According to r2SCAN+rVV10 with HSE06 band edges, monoclinic Ta2Se3 (10-1) on top of monoclinic HfO2 (10-1) (remark: this method failed a lab check: a barrier's change between two metals on one substrate) has a Schottky barrier height for electrons of 2.50 eV and a Schottky barrier height for holes of 3.17 eV.

According to r2SCAN+rVV10 with HSE06 band edges, cubic TiN (100) on top of hexagonal LiO (10-10) (remark: this method failed a lab check: a barrier's change between two metals on one substrate) has a Schottky barrier height for electrons of 2.34 eV and a Schottky barrier height for holes of 2.02 eV.

At the r2SCAN+rVV10 with HSE06 band edges level, monolayer SnO on Bi(01-12) (remark: this method failed a lab check: a barrier's change between two contacts, against spectra) shows a Schottky barrier height for electrons of 1.86 eV and a Schottky barrier height for holes of 2.13 eV.

At the r2SCAN+rVV10 with HSE06 band edges level, tetragonal Ta5Si3 (110) on top of rhombohedral RbErO2 (10-14) (remark: this method failed a lab check: a barrier's change between two metals on one substrate; 4f levels left out) shows a Schottky barrier height for electrons of 0.281 eV and a Schottky barrier height for holes of 4.81 eV.